DFT results

[r2SCAN] Ga2Mg3Rh [Immm, #71], +1% uniaxial strain along [100] (remark: without LO-TO splitting): top optical phonon = 295 cm-1
[r2SCAN+D3(BJ)-ATM] GeO8Sn3 [P-4m2, #115], +1% biaxial strain in the (110) plane (remark: without LO-TO splitting): top optical phonon = 794 cm-1